{"formula": "NiGaO3", "sg": "Imma", "xc": "r2SCAN+U", "largest local moment [Bohr magnetons]": 1.34, "saturation magnetization [T]": 0.23, "magnitude of the spin polarization at the Fermi level [%]": 100, "E(lowest non-FM order) − E(FM) [meV per magnetic atom]": 5}
{"formula": "Ca3Ag4Au3", "sg": "I4/mmm", "xc": "DFT-r2SCAN", "enthalpy of formation [eV/atom]": -0.38}
{"formula": "CsClO4 (cesium perchlorate)", "sg": "P4/nmm", "xc": "DFT-HSE06", "calculated smallest direct band-gap energy E_g,dir [eV]": 7.59}
{"formula": "Mg3O2(TeO3)", "sg": "P-3m1", "xc": "r2SCAN+rVV10", "mass per unit volume [g cm⁻³]": 3.95, "energy above the convex hull of competing phases [meV/atom]": 407, "cohesive energy [eV/atom]": 4.50}
{"formula": "MgV4Pd2", "sg": "I4/mmm", "xc": "r2SCAN+rVV10", "G-modulus [GPa]": 54, "Young's modulus E [GPa]": 145}
{"formula": "YRhOsS5", "sg": "C2/m", "xc": "r2SCAN+rVV10", "mass per unit volume [g cm⁻³]": 6.35, "energy above the convex hull of competing phases [meV/atom]": 179, "cohesive energy [eV/atom]": 5.25, "density of states at the Fermi level [per eV per atom]": 0.35}
{"formula": "Ge5Se4S", "sg": "Pnma", "xc": "HSE06+D3", "mean atomic volume [A^3/atom]": 23.0}
{"formula": "GaNb3N6", "sg": "P1", "case": "spin-unpolarized", "xc": "DFT-r2SCAN", "mass per unit volume [g cm⁻³]": 5.73, "cohesive energy [eV/atom]": 5.98}
{"formula": "Cu5AlTe4", "sg": "P-42m", "xc": "DFT-r2SCAN", "magnetic moment [Bohr magnetons per atom]": 0.00}
{"formula": "La2Pu3", "sg": "I4/mmm", "xc": "r2SCAN+rVV10", "magnetic moment [Bohr magnetons per atom]": 1.12}
{"formula": "ZnNbN", "sg": "Pmm2", "xc": "DFT-r2SCAN", "enthalpy of formation [eV/atom]": -0.77}
{"formula": "Co2ZnB", "sg": "P-6m2", "case": "double counting: fixed, bands: pbesol, kelvin: 600", "xc": "PBEsol+DMFT at 600 K with a fixed double counting, paramagnetic", "gap in the paramagnetic DMFT spectral function [eV]": 0.0, "m*/m_band (DMFT)": 1.60, "linear specific-heat coefficient γ (DMFT, per f.u.) [mJ/(mol K²)]": 12.6, "long-time local moment from DMFT [Bohr magnetons]": 0.30, "largest equal-time local moment ⟨m_z²⟩^(1/2) from dynamical mean-field theory (DMFT) [Bohr magnetons]": 1.42}